Calculated properties

chalcopyrite magnesium silicon phosphide in I-42d, point defect Bi_Si, 1 in every 10 substituted by optB86b-vdW -> total spin magnetic moment of the cell 0.947 μB, largest local spin magnetic moment μ_spin 0.079 μB